Calculated properties

[r2SCAN meta-GGA] Na₆OSe₂ [P-3m1, No. 164]: calculated minimum direct band gap = 2.10 eV
[HSE06 hybrid DFT] C32H28Cl2CuN4O2 [P-1]: calculated minimum direct band gap = 2.52 eV
[r2SCAN+rVV10] Cs₂AgICl₄ [Imma, No. 74]: calculated minimum direct band gap = 2.25 eV, calculated band gap in the presence of spin-orbit coupling = 2.13 eV
[HSE06 hybrid DFT] Li8RhO6 [R-3]: calculated minimum direct band gap = 1.75 eV
[HSE06 hybrid DFT] Fe₂PdI₈ [C2/m, No. 12]: calculated minimum direct band gap = 1.84 eV, calculated band gap in the presence of spin-orbit coupling = 1.75 eV
[HSE06 hybrid DFT] CsNiMnCl₆ [C2, No. 5]: calculated minimum direct band gap = 1.81 eV
[HSE06 hybrid DFT] CsAgZrSeS2 [P21/m]: calculated minimum direct band gap = 1.24 eV, calculated band gap in the presence of spin-orbit coupling = 1.12 eV
[r2SCAN+rVV10] TlTmCdCl₆ [P-31c, No. 163] (remark: 4f levels left out): calculated minimum direct band gap = 4.07 eV, calculated band gap in the presence of spin-orbit coupling = 4.02 eV, calculated minimum direct band gap with spin-orbit coupling = 4.02 eV
[HSE06 hybrid DFT] BiGaCl4 [C2/c]: calculated minimum direct band gap = 3.64 eV, calculated band gap in the presence of spin-orbit coupling = 2.66 eV, calculated minimum direct band gap with spin-orbit coupling = 2.81 eV
[HSE06 hybrid DFT] CoVBr₆ [C2/m, No. 12]: calculated minimum direct band gap = 1.59 eV
[HSE06 hybrid DFT] BiFeO3 [Pm]: calculated minimum direct band gap = 3.50 eV, calculated band gap in the presence of spin-orbit coupling = 2.81 eV
[HSE06 hybrid DFT] AmClF₂ [Cmcm, No. 63]: calculated minimum direct band gap = 3.22 eV
[HSE06 hybrid DFT] Rb₄IrO₄ [C2/m, No. 12]: calculated minimum direct band gap = 2.42 eV
[HSE06 hybrid DFT] ZnSnF₆ [R-3, No. 148]: calculated minimum direct band gap = 6.36 eV, calculated band gap in the presence of spin-orbit coupling = 6.36 eV, calculated minimum direct band gap with spin-orbit coupling = 6.36 eV
[HSE06 hybrid DFT] SrPdGeO₅ [C2/c, No. 15]: calculated minimum direct band gap = 1.50 eV, calculated band gap in the presence of spin-orbit coupling = 1.46 eV, calculated minimum direct band gap with spin-orbit coupling = 1.52 eV
[HSE06 hybrid DFT] Au(O2)Cl [C2/c]: calculated minimum direct band gap = 1.07 eV, calculated band gap in the presence of spin-orbit coupling = 0.78 eV, calculated minimum direct band gap with spin-orbit coupling = 1.00 eV
[HSE06 hybrid DFT] Re₂PCl₁₃ [P2₁/m, No. 11]: calculated minimum direct band gap = 2.79 eV
[HSE06 hybrid DFT] Rb₂KTl₃Cl₆ [C2/m, No. 12]: calculated minimum direct band gap = 4.62 eV, calculated band gap in the presence of spin-orbit coupling = 4.42 eV, calculated minimum direct band gap with spin-orbit coupling = 4.44 eV
[GW (G0W0@r2SCAN)] Rb2TeSe4 [C2/m]: calculated minimum direct band gap = 2.09 eV, renormalisation factor Z at the valence-band maximum = 0.74, Z factor at the conduction band edge = 0.75, calculated band gap in the presence of spin-orbit coupling = 1.94 eV, calculated minimum direct band gap with spin-orbit coupling = 2.08 eV
[HSE06 hybrid DFT] SrZn₂MnF₈ [I-4, No. 82]: calculated minimum direct band gap = 5.41 eV
[HSE06 hybrid DFT] α-Ca₃N₂: calculated minimum direct band gap = 2.09 eV, calculated band gap in the presence of spin-orbit coupling = 2.05 eV [lab value: band gap 1.55 eV (α, anti-bixbyite)]
[r2SCAN+rVV10] Rb2As2P [Fmmm]: calculated minimum direct band gap = 0.69 eV
[GW (G0W0@r2SCAN)] Ba₂CaSeO₆ [Fm-3m, No. 225]: calculated minimum direct band gap = 4.93 eV, renormalisation factor Z at the valence-band maximum = 0.77, Z factor at the conduction band edge = 0.82, calculated band gap in the presence of spin-orbit coupling = 4.93 eV, calculated minimum direct band gap with spin-orbit coupling = 4.93 eV
[r2SCAN+rVV10] Tl₃VSe₂S₂ [Fmm2, No. 42]: calculated minimum direct band gap = 1.53 eV, calculated band gap in the presence of spin-orbit coupling = 1.50 eV